formula & case & method & remark & result \\
\hline
O-vacancy defect near the SiO2/Si(001) interface, structure 3 & interface 1, depth 2.7 Å into a-SiO2, 2 silicon neighbors & HSE06 & one site in one model & net spin magnetic moment in charge state +2 0.00 μB; d(Si–Si), shortest across the vacancy in the +2 charge state 5.03 Å \\
interstitial Ni inside the layer in free-standing monolayer 2H-WS2 & - & HSE06 & the same atoms are lower as another defect; such sites, shapes and spins missed their lab check & total spin moment, charge state +1 1 μB; minimum Ni–W distance for defect charge +1 2.01 Å; Bader charge on Ni (q = +1) -0.11 e; total spin moment, charge state 0 0.0 μB; minimum Ni–W distance for defect charge 0 2.01 Å; Bader charge on Ni (q = 0) -0.12 e \\
a Si vacancy near the interface of pseudomorphic Si0.5Ge0.5 on Si(001) & 3.4 Å into the Si from interface 1, at a site bonded to 4 Si & HSE06 & one site in one model & net spin magnetic moment in charge state +1 1 μB; d(Si–Si), shortest across the vacancy in the +1 charge state 3.08 Å; highest Hirshfeld atomic spin density, on Si, q = +1 0.45 μB \\
Al interstitial in a-LaAlO3 & +1 charge state, average over supercells & r2SCAN & a learned potential made the glass & total magnetisation at the starting point of the migration path 0 μB; Al nearest-neighbor distance before migration 1.75 Å; lattice strain energy of the amorphous network before the migration jump 6.10 eV \\
Si adatom on free-standing monolayer 2H-MoSe2 & - & HSE06 & the same atoms are lower as another defect; such sites, shapes and spins missed their lab check & total spin moment, charge state +2 0.0 μB; minimum Si–Se distance for defect charge +2 2.43 Å; vertical height of Si above the outermost atomic layer of the monolayer, charge state +2 1.37 Å; Bader charge on Si (q = +2) 1.05 e; total spin moment, charge state +1 1 μB; minimum Si–Se distance for defect charge +1 2.41 Å \\
C on Si's site near the interface of nitrided SiO2 on the polar faces of 4H-SiC & 5.8 Å into the 4H-SiC from interface 1, the Si face, (0001), of 4H-SiC against nitrided SiO2, at a site bonded to 4 C & HSE06 & one site in one model & net spin magnetic moment in charge state -2 0.00 μB; shortest bond length of the C atom, to C, charge state -2 1.538 Å; IAO-based partial atomic charge on C at total charge -2 -0.26 e \\
an O vacancy near the interface of HfO2 on GaN(0001) & 2.5 Å into the amorphous HfO2 from interface 1, the Ga face, (0001), of GaN against HfO2, at a site bonded to 3 Hf & HSE06 & one site in one model; the defect moves or rebonds away from this site & net spin magnetic moment in charge state 0 0.00 μB; d(Hf–Hf), shortest across the vacancy in the 0 charge state 3.49 Å \\
substitutional tungsten on the indium site with additional hydrogen in the vicinity of the amorphous Al2O3/bixbyite In2O3(001) interface & 6.6 Å past interface 1 into the bixbyite In2O3 & HSE06 & one site in one model; the passivant doesn't stay bonded at the defect & net spin magnetic moment in charge state +4 0.00 μB \\
O-deficient site (V_O) with 2 F added, close to the a-Al2O3/a-InGaZnO4 interface & 5.1 angstroms inside the Al2O3 (amorphous) from interface 2 & HSE06 & one site in one model & net spin magnetic moment in charge state 0 0.00 μB \\
an O vacancy with added 2 F near the interface of amorphous HfO2 on amorphous InGa3Zn2O8 & 6.3 Å into the amorphous InGa3Zn2O8 from interface 1 & HSE06 & one site in one model & net spin magnetic moment in charge state 0 0.00 μB \\
O vacancy near the amorphous Al2O3/amorphous InGaZn4O7 interface & layer: amorphous InGaZn4O7, distance from interface 2: 5.0 Å, bonded atoms: 1 Ga + 3 In + 1 Zn & HSE06 & one site in one model & net spin magnetic moment in charge state +1 1 μB; closest Ga···In approach across the vacancy at charge state +1 3.01 Å; highest Hirshfeld atomic spin density, on In, q = +1 0.30 μB \\
model 2 of the a-SiO2/a-InGaZnO4 interface with a nearby O vacancy and added N & 3.2 angstroms inside the InGaZnO4 (amorphous) from interface 1 & HSE06 & one site in one model & net spin magnetic moment in charge state 0 1 μB; shortest bond length of the N atom, to Ga, charge state 0 1.911 Å; IAO-based partial atomic charge on N at total charge 0 -0.82 e; highest Hirshfeld atomic spin density, on N, q = 0 0.76 μB \\
V_O + N near the interface of a-Al2O3 on a-In3GaZn2O8 & 5.2 angstroms inside the Al2O3 (amorphous) from interface 1 & HSE06 & one site in one model & net spin magnetic moment in charge state +1 0.00 μB; shortest bond length of the N atom, to O, charge state +1 1.537 Å; IAO-based partial atomic charge on N at total charge +1 -0.64 e \\
adatom of O on free-standing monolayer WSe2 (2H) under 2% biaxial compression & - & HSE06 & the same atoms are lower as another defect; such sites, shapes and spins missed their lab check & total spin moment, charge state 0 0.0 μB; minimum O–Se distance for defect charge 0 1.64 Å; vertical height of O above the outermost atomic layer of the monolayer, charge state 0 1.50 Å; Bader charge on O (q = 0) -0.99 e; total spin moment, charge state -1 1 μB; minimum O–Se distance for defect charge -1 1.66 Å \\
interstitial H near the interface of amorphous Al2O3 on amorphous SiO2 & 4.9 Å into the amorphous Al2O3 from interface 2, bonded to 1 O at charge +1, bonded to 2 Al at charge -1 & HSE06 & one site in one model & net spin magnetic moment in charge state +1 0.00 μB; shortest bond length of the H atom, to O, charge state +1 0.985 Å; IAO-based partial atomic charge on H at total charge +1 0.37 e \\
V_O + H near the interface of a-HfO2 on a-InGaZn4O7 & 2.7 angstroms inside the InGaZn4O7 (amorphous) from interface 1 & HSE06 & one site in one model & net spin magnetic moment in charge state +1 0.00 μB; shortest bond length of the H atom, to Zn, charge state +1 1.739 Å; IAO-based partial atomic charge on H at total charge +1 -0.58 e \\